r2SCAN+rVV10 run on Zn5Te4Se (P3m1, #156) finished: highest phonon frequency = 232 cm-1, highest longitudinal phonon frequency at gamma = 232 cm-1, mean phonon frequency = 132 cm-1, Debye temperature of the mean phonon frequency = 254 K, widest phonon gap = 0 cm-1, zero point energy = 24.6 meV/atom
DFT (r2SCAN) run on Ba2CuO4 (I4/mmm, #139) (remark: may be too low, without LO-TO splitting) finished: highest phonon frequency = 525 cm-1
DFT (r2SCAN) run on Y2C3 (I-43d) (remark: has imaginary modes; may be too low, without LO-TO splitting) finished: highest phonon frequency = 1454 cm-1
DFT (r2SCAN) run on NaBa3IrO6 (R-3c, #167) (remark: may be too low, without LO-TO splitting) finished: highest phonon frequency = 634 cm-1
DFT (r2SCAN) run on MgPtSi (Pnma, #62) finished: highest phonon frequency = 396 cm-1, mean phonon frequency = 204 cm-1, Debye temperature of the mean phonon frequency = 392 K, widest phonon gap = 20 cm-1, zero point energy = 38.0 meV/atom, isochoric specific heat at 298 K = 0.274 J/(g K)
DFT (r2SCAN) run on NaCuZr2F11 (P-1, #2) finished: highest phonon frequency = 675 cm-1, highest longitudinal phonon frequency at gamma = 675 cm-1, mean phonon frequency = 271 cm-1, Debye temperature of the mean phonon frequency = 520 K, widest phonon gap = 14 cm-1, zero point energy = 50.4 meV/atom
r2SCAN+rVV10 run on BaTbAgS3 (C2/m, #12) finished: highest phonon frequency = 304 cm-1, highest longitudinal phonon frequency at gamma = 304 cm-1, mean phonon frequency = 152 cm-1, Debye temperature of the mean phonon frequency = 292 K, widest phonon gap = 12 cm-1, zero point energy = 28.4 meV/atom
DFT (r2SCAN) run on Ba2ZnO3 (C2/c, #15) finished: highest phonon frequency = 613 cm-1, highest longitudinal phonon frequency at gamma = 613 cm-1, mean phonon frequency = 224 cm-1, Debye temperature of the mean phonon frequency = 430 K, widest phonon gap = 71 cm-1, zero point energy = 41.7 meV/atom
DFT (r2SCAN) run on La3Re2O10 (C2/m, #12) finished: highest phonon frequency = 794 cm-1, mean phonon frequency = 337 cm-1, Debye temperature of the mean phonon frequency = 646 K, widest phonon gap = 0 cm-1, zero point energy = 62.6 meV/atom, isochoric specific heat at 298 K = 0.308 J/(g K)
r2SCAN+U run on BaCoOsO6 (P312, #149) finished: highest phonon frequency = 778 cm-1, mean phonon frequency = 378 cm-1, Debye temperature of the mean phonon frequency = 724 K, widest phonon gap = 96 cm-1, zero point energy = 70.2 meV/atom, isochoric specific heat at 298 K = 0.343 J/(g K)
DFT (r2SCAN) run on tetragonal diruthenium trisilicide finished: highest phonon frequency = 529 cm-1, mean phonon frequency = 271 cm-1, Debye temperature of the mean phonon frequency = 519 K, widest phonon gap = 53 cm-1, zero point energy = 50.4 meV/atom, isochoric specific heat at 298 K = 0.372 J/(g K); vs lab value: Ru2Si3 (phase not stated): Debye temperature 435 K (1.5 to 5 K)
r2SCAN+rVV10 run on C6H6Li2O6 (C2/m, #12) finished: highest phonon frequency = 3567 cm-1, highest longitudinal phonon frequency at gamma = 3567 cm-1, mean phonon frequency = 944 cm-1, Debye temperature of the mean phonon frequency = 1811 K, widest phonon gap = 1466 cm-1, zero point energy = 175.6 meV/atom
DFT (r2SCAN) run on ZnIr2S4 (Fd-3m) finished: highest phonon frequency = 406 cm-1, mean phonon frequency = 252 cm-1, Debye temperature of the mean phonon frequency = 483 K, widest phonon gap = 62 cm-1, zero point energy = 46.8 meV/atom, isochoric specific heat at 298 K = 0.263 J/(g K)
r2SCAN+rVV10 run on AsP5 (Cm) finished: highest phonon frequency = 483 cm-1, highest longitudinal phonon frequency at gamma = 479 cm-1, mean phonon frequency = 267 cm-1, Debye temperature of the mean phonon frequency = 513 K, widest phonon gap = 76 cm-1, zero point energy = 49.7 meV/atom
DFT (r2SCAN) run on LiMgN (Pnma) finished: highest phonon frequency = 686 cm-1, highest longitudinal phonon frequency at gamma = 686 cm-1, mean phonon frequency = 406 cm-1, Debye temperature of the mean phonon frequency = 779 K, widest phonon gap = 0 cm-1, zero point energy = 75.5 meV/atom
r2SCAN+rVV10 run on CuInTeS (Cc, #9) finished: highest phonon frequency = 316 cm-1, highest longitudinal phonon frequency at gamma = 316 cm-1, mean phonon frequency = 153 cm-1, Debye temperature of the mean phonon frequency = 293 K, widest phonon gap = 83 cm-1, zero point energy = 28.4 meV/atom
DFT (r2SCAN) run on BaCdO2 (Pnma, #62) finished: highest phonon frequency = 484 cm-1, mean phonon frequency = 212 cm-1, Debye temperature of the mean phonon frequency = 406 K, widest phonon gap = 16 cm-1, zero point energy = 39.4 meV/atom, isochoric specific heat at 298 K = 0.318 J/(g K)
DFT (r2SCAN) run on AlB2-type YB2 (P6/mmm) finished: highest phonon frequency = 683 cm-1, mean phonon frequency = 405 cm-1, Debye temperature of the mean phonon frequency = 776 K, widest phonon gap = 75 cm-1, zero point energy = 75.3 meV/atom, isochoric specific heat at 298 K = 0.487 J/(g K)
r2SCAN+rVV10 run on BaSrMgTe3 (Pnma, #62) finished: highest phonon frequency = 273 cm-1, mean phonon frequency = 111 cm-1, Debye temperature of the mean phonon frequency = 213 K, widest phonon gap = 80 cm-1, zero point energy = 20.6 meV/atom, isochoric specific heat at 298 K = 0.229 J/(g K)
DFT (r2SCAN) run on RbMnO4 (Pnma) finished: highest phonon frequency = 1027 cm-1, highest longitudinal phonon frequency at gamma = 1027 cm-1, mean phonon frequency = 371 cm-1, Debye temperature of the mean phonon frequency = 711 K, widest phonon gap = 500 cm-1, zero point energy = 68.9 meV/atom
DFT (r2SCAN) run on covellite copper(II) sulphide (P6_3/mmc, #194) (remark: has imaginary modes) finished: highest phonon frequency = 451 cm-1
DFT (r2SCAN) run on Nb3Al2C (P4_132, #213) finished: highest phonon frequency = 670 cm-1, mean phonon frequency = 290 cm-1, Debye temperature of the mean phonon frequency = 555 K, widest phonon gap = 173 cm-1, zero point energy = 53.8 meV/atom, isochoric specific heat at 298 K = 0.363 J/(g K)
DFT (r2SCAN) run on monazite-type calcium selenate finished: highest phonon frequency = 953 cm-1, highest longitudinal phonon frequency at gamma = 953 cm-1, mean phonon frequency = 386 cm-1, Debye temperature of the mean phonon frequency = 741 K, widest phonon gap = 341 cm-1, zero point energy = 71.8 meV/atom
DFT (r2SCAN) run on BaCrS2 (P4/nmm, #129) (remark: may be too low, without LO-TO splitting) finished: highest phonon frequency = 336 cm-1
r2SCAN+U run on Co2(TeO3)F2 (Pnma, #62) finished: highest phonon frequency = 793 cm-1, mean phonon frequency = 305 cm-1, Debye temperature of the mean phonon frequency = 586 K, widest phonon gap = 103 cm-1, zero point energy = 56.8 meV/atom, isochoric specific heat at 298 K = 0.491 J/(g K)
r2SCAN+U run on inverse weberite ZnFeF5·2H2O finished: highest phonon frequency = 3680 cm-1, highest longitudinal phonon frequency at gamma = 3680 cm-1, mean phonon frequency = 720 cm-1, Debye temperature of the mean phonon frequency = 1382 K, widest phonon gap = 1876 cm-1, zero point energy = 133.9 meV/atom
r2SCAN+rVV10 run on KHo2CuSe4 (Cmcm, #63) finished: highest phonon frequency = 221 cm-1, highest longitudinal phonon frequency at gamma = 221 cm-1, mean phonon frequency = 128 cm-1, Debye temperature of the mean phonon frequency = 246 K, widest phonon gap = 0 cm-1, zero point energy = 23.9 meV/atom
r2SCAN+rVV10 run on LaSbTe (P4/nmm, #129) (remark: has imaginary modes; may be too low, without LO-TO splitting) finished: highest phonon frequency = 149 cm-1
DFT (r2SCAN) run on MgGaN (P4/nmm) finished: highest phonon frequency = 781 cm-1, mean phonon frequency = 308 cm-1, Debye temperature of the mean phonon frequency = 590 K, widest phonon gap = 167 cm-1, zero point energy = 57.2 meV/atom, isochoric specific heat at 298 K = 0.564 J/(g K)
DFT (r2SCAN) run on Ca3AlP3 (Pnma) finished: highest phonon frequency = 416 cm-1, highest longitudinal phonon frequency at gamma = 416 cm-1, mean phonon frequency = 220 cm-1, Debye temperature of the mean phonon frequency = 422 K, widest phonon gap = 0 cm-1, zero point energy = 40.9 meV/atom
DFT (r2SCAN) run on BaSrMo2O8 (I-4m2) finished: highest phonon frequency = 939 cm-1, mean phonon frequency = 343 cm-1, Debye temperature of the mean phonon frequency = 657 K, widest phonon gap = 411 cm-1, zero point energy = 63.7 meV/atom, isochoric specific heat at 298 K = 0.424 J/(g K)
DFT (r2SCAN) run on NdS2 (P21/c) finished: highest phonon frequency = 406 cm-1, mean phonon frequency = 193 cm-1, Debye temperature of the mean phonon frequency = 370 K, widest phonon gap = 82 cm-1, zero point energy = 35.8 meV/atom, isochoric specific heat at 298 K = 0.330 J/(g K)